[r2SCAN-D4/SMD//B3LYP-D4] the aqueous cleavage of the Si-Si bond of Si(SiH3)2(OH)-SiH3 (a cluster model of silicon) by F⁻, 3 further explicit waters, etchant at 1 mol/L, associative path (remark: this method missed its lab check; the change with temperature is unreliable): lg(k/s⁻¹) per bond from Eyring theory at 80 °C and c(etchant) = 1 mol/L = 0.8
[ωB97M-V//ωB97X-D3(BJ)] gas-phase dissociation Si(OH)2(OMe)2⁺ → Si(OH)2(OMe) + OCH3⁺ (rearranged) (remark: not checked against measurements): dissociation energy at 0 K = 2.72 eV
[r2SCAN+rVV10] amorphous InGaZnO4 with 6.9 OH groups/nm², O atom (in HMoO3; bonded to Mo, and to Ga of the surface) of the adsorbed product of the step O-MoO2Cl* + H2O → O-MoO2(OH)* + HCl (earlier: MoO2Cl2 binds at O-H and loses Cl as HCl), θ = 0.86 nm⁻² (remark: one small patch, and a learned potential made the glass; the surface is metastable, as it has a lower form; the product may have lower forms): bond distance R(O–Mo) = 1.73 angstrom, O(adsorbate)-Ga(surface) bond distance = 2.19 angstrom, Δz above the uppermost heavy atom of the adsorbate-free surface = -1.6 angstrom
[DFT-r2SCAN] tetragonal Ti2N (P4_2/mnm, No. 136), Cu diffusion via vacancies, on the Ti sublattice, in a pair with one Ti vacancy (remark: not checked against measurements; activation energies built on it missed their lab check): migration barrier in all three dimensions = 2.35 eV, highest saddle-point energy for solute jumps, relative to the most stable solute–vacancy pair = 0.59 eV
[B3LYP-D4/C-PCM with no outer waters] neutral complex [Ga(C6H5O7)(H2O)3] in water, octahedral, singlet, ligand bound by 1 alcohol O and 2 carboxyl O, protonated at carboxyl O; ligand, in any protonation state: citrate: maximum harmonic vibrational wavenumber = 3801 cm⁻¹
[DFT-r2SCAN] amorphous In-Ga-Zn oxide (In:Ga:Zn = 4:2:3), 32 In atoms, defect-free, quenched sample 1 (remark: not checked against measurements; a learned potential made the glass): standard deviation of per-atom In 1s binding-energy shifts in the initial-state approximation = 0.24 eV, lowest initial-state In 1s core-level shift (CLS) with respect to the mean binding energy = -0.78 eV, maximum initial-state In 1s CLS (site BE minus the atoms' mean BE) = 0.36 eV
[DFT-PBEsol] NiSi2, open step along [11-2] on the (111) surface, fluorite structure, unreconstructed, terrace ending in a whole Si-Ni-Si layer, one layer high, from the vicinal (021) surface with terraces 3.8 Å wide, second lowest-energy edge termination in PBEsol at midway chemical potentials, whose least coordinated atom is Ni with 4 neighbours, with 1 fewer Si atom per period than the crystal and its terraces would have (remark: rough, as it depends on the slab's thickness; such dipoles came out smaller than the few measured ones): step dipole moment per repeat unit (positive when it reduces the work function) = 0.052 D
[optB88-vdW//r2SCAN+rVV10] bare TiN(100), reaction MoO2Cl2 → MoO2Cl* + Cl* at a full inhibitor layer of bis(dimethylamino)dimethylsilane (bound by SiMe2(NMe2)2 → SiC4H12N* + C2H6N*; 1.1 per nm²), 1.78 nm² cell (remark: not checked against measurements; from a constrained structure, not a true saddle): E_TS relative to the separated reactants = -3.25 eV, barrier height measured from the adsorbed state = 0.42 eV, ΔE_TS = E_TS(with inhibitor) − E_TS(without inhibitor), best site on each surface = 0.24 eV
[transition-state theory on r2SCAN+rVV10] amorphous Si3N4 with surface densities of 4.3 NH2 and 4.3 NH per nm², MoO2Cl2 adsorbed on a full inhibitor layer of CF3C2H4SH (bound by CF3C2H4SH + NH2* → C3H4SF3* + NH3; 3.4 per nm²), lateral cell area 1.16 nm², under 10 Pa of gas (remark: not checked against measurements; one patch of a glass that a learned potential made; the slab has a lower form; with estimated vibrations): log10(equilibrium coverage) of the molecularly adsorbed species at 400 °C, as a fraction of sites and with reactions neglected = -9.2
[ωB97M-V//ωB97X-D3(BJ)] gaseous CuCl(OH2), name: aquachlorocopper: proportion of Cu 4s character in the extra electron's orbital at the fragmented anion geometry = 73 %, proportion of Cl 3p character in the extra electron's orbital at the fragmented anion geometry = 9 %, excess-electron MO character beyond the occupied free-atom AO shells in the dissociated anion = 13 %, rms radius of the added electron's orbital after fragmentation of the anion = 2.1 angstrom
[r2SCAN on r2SCAN+rVV10 geometries] BPSG dielectric containing three boron and two phosphorus atoms per 14 silicon atoms (represented by Si28B6P4O75), reaction B-O + H2 → B-H + H-O of one molecule with one B-O bond, one site chosen for a low-lying TS, bond length 1.37 Å, attacked B neighbors: 3 O, leaving O neighbors: 1 B + 1 Si, B–O–Si angle: 129° (remark: not checked against measurements; the glass is a bond-switching model): energy of the molecular precursor state relative to the gas-phase molecule plus the empty glass = 0.47 eV
[optB88-vdW//r2SCAN+rVV10] amorphous Al2O3 with 7.2 OH/nm², reaction O-H* + Si(nBu)(OH)3 → O-Si(nBu)(OH)2* + H2O (Si(nBu)(OH)3 = butyltrihydroxysilane), lateral cell area: 1.11 nm² (remark: not checked against measurements; one patch of a glass that a learned potential made; the slab has a lower form): adsorbed-product state energy with respect to the isolated reactants = -1.53 eV, reaction energy from the separated reactants to the separated products = -0.80 eV, byproduct desorption energy, E_des = 0.72 eV
[DFT-r2SCAN] an interstitial N2 molecule in amorphous In-Ga-Zn oxide (In:Ga:Zn = 2:1:3), charge 0, as an N2 molecule, with N bonded to Zn at 2.48 Å, and N bonded to Zn at 2.41 Å (remark: a learned potential made the glass): bond distance R_N–N = 1.100 angstrom, highest local vibrational mode frequency of the defect (harmonic, frozen host) = 2313 cm⁻¹, average net Bader charge on that N = -0.07 e
[RPBE + transition-state theory with a kT/h prefactor] regular Al-O bond near the interface of Al2O3 on As-terminated In0.5Ga0.5As(001), 1.0 Å into the amorphous Al2O3 from interface 1, the upper As-terminated (001) face of In0.5Ga0.5As against Al2O3, total charge 0, reaction: Al-O + HF → Al-F + H-O (remark: one path at one site in one model; the bonds that change differ from those named; not checked against measurements): log10 of the ZPE-corrected forward rate constant in s⁻¹ at 125 °C = -1.3, log10 of the ZPE-corrected forward rate constant in s⁻¹ at 400 °C = 4.7, log10 of the reverse-reaction rate per second with zero-point vibrational energy correction, 125 °C = 3.8, log10 of the reverse-reaction rate per second with zero-point vibrational energy correction, 400 °C = 7.7
[r2SCAN ΔSCF on r2SCAN+rVV10 geometries] fully H-covered Si(111) (one terminal H per top Si), C atom (in C5H3F6O2; bonded to H and 2 C) of reacted hexafluoroacetylacetone (enol) (turned into C5H3F6O2 (with H from the slab, on Si)), θ = 0.87 nm⁻² (remark: its lab check passed, but had no case like this; other products may be lower): C 1s XPS binding energy referred to the vacuum level of the surface before adsorption and calibrated to a single measured peak = 289.42 eV
[DFT-r2SCAN] Mo interstitial in a-SiO2, in charge state 0, mean value across supercells (remark: a learned potential made the glass; an electronic state is unsure; charge or spin leaves the guest in some cells): Q_Bader(Mo) at the saddle point of the migration path = 0.53 e, transition-state total magnetic moment for migration = 5 μB, nearest-neighbour distance of Mo at the migration saddle point = 2.29 angstrom, distortion energy of the amorphous matrix at the saddle point for migration = 0.99 eV